The recoil ejection of H2O from the surface of reconstructed OH-terminated amorphous SiO₂ after addition of HF at 4.1 per nm² (outward-normal kick to the whole H₂O, not covalently bound to the surface, H topmost, 1.45 nm² surface cell at 0 K) was studied in r2SCAN molecular dynamics (remark: not checked against measurements; a learned potential made the glass), where its outward kinetic energy left to the H2O once it has escaped (estimated after a recoil of 1.076 eV) equals 0.07 eV and its outward kinetic energy left to the H2O once it has escaped (estimated after a recoil of 1.423 eV) equals 0.53 eV.